| Crystal | Space group | Method | Remark | Result |
|---|---|---|---|---|
| TaAuAl | I4mm | DFT (PBEsol) | - | Debye temperature from elastic constants 281.8 K |
| LaInCN2O2 | P3m1 | DFT (LDA) | doubtful | orientationally averaged effective hole mass (harmonic average) 1.719 m₀ |
| La2PbTiO6 | R-3 | DFT (PBEsol) | - | frequency of the lowest Γ-point optical mode (negative values denote imaginary frequencies) 76.35 cm^-1; ε∞ (isotropic average) 6.372; direction-averaged n(0) 2.524; optical birefringence (extraordinary minus ordinary) -0.085 |
| Lu2N | R-3m | HSEsol | - | calculated bandgap 0.00 eV |